According to PET-OMAD-S (machine-learned potential), Pb4 S1 Se1 Te2 (Cm) (remark: without LO-TO splitting) has a highest-frequency Γ mode without LO–TO splitting of 165 cm^-1.